When CsRbHCl (R3m, no. 160) is calculated with LDA (VWN), the average electron effective mass is 0.48 m_0.
When SrSn₄Se₃S₂ (Immm, no. 71) is calculated with HSE06 (remark: doubtful: it includes the strain energy of another functional's geometry), the formation energy referenced to the Immm phases of SrSn₄Se₅ and SrSn₄S₅ is -0.111 meV per atom.